## Ga6PAs5 in C2, +3% [100] uniaxial strain, lateral dimensions fixed
GLLB-SC results
mh* (harmonic average over directions): 0.134 m0

## Li2HgSiS2Se2 in Fmm2
DFT-r2SCAN results
remark: doubtful
mh* (harmonic average over directions): 1.049 m0

## YAgSTe in R-3m, on the lattice of YAuSTe
rev-vdW-DF2 results
mh* (harmonic average over directions): 0.166 m0

## NiAs-type BaO in P63/mmc, pressurized to 16 GPa
DFT (LDA) results
remark: doubtful
mh* (harmonic average over directions): 1.015 m0

## Na2AlGaSSe3 in P1
DFT-r2SCAN results
mh* (harmonic average over directions): 0.644 m0

## ordered Mg0.2Zn0.8S0.8Te0.2 in I-4m2
DFT-PBEsol results
mh* (harmonic average over directions): 0.469 m0

## CaZnPH in R-3m
MS-B86bl results
mh* (harmonic average over directions): 0.338 m0

## LaScRh2Te2 in P-4m2
DFT-r2SCAN results
mh* (harmonic average over directions): 0.203 m0